Calculated properties

| crystal | symmetry | case | method | result |
|---|---|---|---|---|
| SnGe2 | I41/amd | - | N12 | DOS near E<sub>F</sub> (about ±0.4 eV) 0.093 states/eV per atom |
| cubic MnIr<sub>3</sub> | Pm-3m | neutral vacant iridium site (Va<sub>Ir</sub>), Ir-rich limit, 32-atom supercell | r²SCAN | E<sub>f</sub> 2.04 eV |
| NbO | Pm-3m | - | PBEsol+DMFT | largest paramagnetic-state d-shell local moment at long times 0.134 Bohr magnetons; largest instantaneous d-shell magnetic moment 1.581 Bohr magnetons |
| monoclinic Sc<sub>6</sub>FeZn<sub>5</sub> | C2/m | lutetium-on-scandium substitution (Lu<sub>Sc</sub>) (next to 1 Fe, 6 Sc and 7 Zn), 1 of 12 replaced | HSE06 | DOS near E<sub>F</sub> (about ±0.4 eV) 0.463 states/eV per atom |